Simulation summary

When Ir2Cr (Cmcm) is calculated with LDA (VWN), the D(E) averaged from about 0.2 eV below to about 0.2 eV above EF is 0.715 states/eV per atom.
When AgZr2Hf (P4/mmm) ((110)-plane biaxial strain: -2%) is calculated with LAK, the D(E) averaged from about 0.2 eV below to about 0.2 eV above EF is 0.757 states/eV per atom and the average band velocity magnitude at EF is 2.913 10⁵ m/s.
We ran DFT-HSE06 on PdFePt2 (Imm2) (in the Pt2FeCo lattice) and found that its D(E) averaged from about 0.2 eV below to about 0.2 eV above EF is 0.352 states/eV per atom, its spin polarization around the Fermi energy is -29.30 % and its largest local spin magnetic moment μ_spin is 3.619 μ_B.
When Ga5PdRu4 (P4/mmm) is calculated with DFT-PBEsol, the D(E) averaged from about 0.2 eV below to about 0.2 eV above EF is 0.676 states/eV per atom, the Voigt–Reuss–Hill shear modulus is 87.43 GPa, the VRH-averaged elastic modulus E is 230.5 GPa, the elastic constant C11 is 303.6 GPa, the elastic constant C12 is 170.5 GPa and the elastic constant C13 is 159.8 GPa.
We ran BEEF-vdW on CuNb7 (I4/mmm) (sheared by +1.8% between the [001] and [100] axes) and found that its D(E) averaged from about 0.2 eV below to about 0.2 eV above EF is 1.083 states/eV per atom.
When Ga2CdHf (P4/mmm) is calculated with DFT-PBEsol, the D(E) averaged from about 0.2 eV below to about 0.2 eV above EF is 0.324 states/eV per atom, the average band velocity magnitude at EF is 7.667 10⁵ m/s, the Voigt–Reuss–Hill shear modulus is 52.46 GPa, the VRH-averaged elastic modulus E is 135.6 GPa, the elastic constant C11 is 166.4 GPa and the elastic constant C12 is 84.28 GPa.
We ran BLYP on Ti5Nb (Amm2) (-1% uniaxial strain along [001]) and found that its D(E) averaged from about 0.2 eV below to about 0.2 eV above EF is 1.362 states/eV per atom.
We ran DFT (LDA) on Au5VAs (P4/mmm) (remark: not the ground state) and found that its D(E) averaged from about 0.2 eV below to about 0.2 eV above EF is 0.888 states/eV per atom, its spin polarization around the Fermi energy is 39.97 %, its Voigt–Reuss–Hill shear modulus is 31.98 GPa, its VRH-averaged elastic modulus E is 89.37 GPa, its elastic constant C11 is 176.2 GPa and its elastic constant C12 is 129.3 GPa.
When FeCo2Pt3 (Cm) is calculated with DFT-HSE06, the D(E) averaged from about 0.2 eV below to about 0.2 eV above EF is 0.346 states/eV per atom, the spin polarization around the Fermi energy is -19.20 % and the largest local spin magnetic moment μ_spin is 3.418 μ_B.
We ran DFT-PBEsol on AgSe (I4/m) (-1.2% uniaxial strain along [001]) and found that its D(E) averaged from about 0.2 eV below to about 0.2 eV above EF is 0.314 states/eV per atom, its strain energy is 1.378 meV per atom and its axial stress under uniaxial loading (tensile positive) is -1.612 GPa.
We ran TM on Pd3Pt3Sc2 (Pmmm) and found that its D(E) averaged from about 0.2 eV below to about 0.2 eV above EF is 0.798 states/eV per atom.
We ran DFT (LDA) on Ir4Nb3HfCa2 (C222) (pressurized to 6 GPa) and found that its D(E) averaged from about 0.2 eV below to about 0.2 eV above EF is 0.387 states/eV per atom.